1. CaMnBeP2 (P3m1): r²SCAN crystal density 3.10 g/cm³, signed distance to the hull of all other phases (positive above) 57 meV atom⁻¹, cohesive energy per atom 4.04 eV per atom
2. TbZrVO6 (P-1): r²SCAN crystal density 6.16 g/cm³, signed distance to the hull of all other phases (positive above) 32 meV atom⁻¹
3. YCu5O4 (P2/c): r²SCAN crystal density 5.92 g/cm³, signed distance to the hull of all other phases (positive above) 54 meV atom⁻¹, cohesive energy per atom 4.79 eV per atom
4. Zn3O (Pm), no spin: r²SCAN crystal density 6.39 g/cm³, cohesive energy per atom 2.60 eV per atom, DOS at E_F 0.13 per eV per atom
5. spinel Cu2GeO4 (I41/amd): r2SCAN+U crystal density 5.88 g/cm³
6. CrTa17N9 (Cm): r²SCAN crystal density 15.16 g/cm³, signed distance to the hull of all other phases (positive above) 67 meV atom⁻¹, cohesive energy per atom 7.69 eV per atom
7. Mn4AlSnGe (C2/m): r²SCAN crystal density 6.44 g/cm³, signed distance to the hull of all other phases (positive above) 42 meV atom⁻¹, cohesive energy per atom 3.52 eV per atom, DOS at E_F 0.42 per eV per atom
8. CaMo4Au2 (Amm2): r²SCAN crystal density 10.55 g/cm³, signed distance to the hull of all other phases (positive above) 309 meV atom⁻¹, cohesive energy per atom 4.51 eV per atom, DOS at E_F 0.57 per eV per atom
9. PdGa2Se4 (Pnnm): r2SCAN+rVV10 crystal density 5.63 g/cm³, signed distance to the hull of all other phases (positive above) 0 meV atom⁻¹, cohesive energy per atom 3.65 eV per atom
10. Ba2Mg3O5 (Cmcm): r²SCAN crystal density 4.91 g/cm³, cohesive energy per atom 5.16 eV per atom
11. TlBaF5 (Pnma): r2SCAN+rVV10 crystal density 7.14 g/cm³, signed distance to the hull of all other phases (positive above) 25 meV atom⁻¹, cohesive energy per atom 4.32 eV per atom
12. SiTeO5 (C2/c): r2SCAN+rVV10 crystal density 4.55 g/cm³, signed distance to the hull of all other phases (positive above) 36 meV atom⁻¹, cohesive energy per atom 4.93 eV per atom
13. BaZnW2Te6 (P-1): r²SCAN crystal density 6.96 g/cm³, signed distance to the hull of all other phases (positive above) 65 meV atom⁻¹, cohesive energy per atom 3.85 eV per atom, DOS at E_F 0.15 per eV per atom
14. InGaS (P-3m1): r2SCAN+rVV10 crystal density 5.10 g/cm³, signed distance to the hull of all other phases (positive above) 71 meV atom⁻¹, cohesive energy per atom 3.36 eV per atom, DOS at E_F 0.09 per eV per atom
15. Ta2CuB2 (C2/m): r²SCAN crystal density 13.16 g/cm³, signed distance to the hull of all other phases (positive above) 38 meV atom⁻¹, cohesive energy per atom 7.11 eV per atom, DOS at E_F 0.21 per eV per atom
16. W4Tc (R-3m): r²SCAN crystal density 17.73 g/cm³, signed distance to the hull of all other phases (positive above) 43 meV atom⁻¹, cohesive energy per atom 7.58 eV per atom, DOS at E_F 0.63 per eV per atom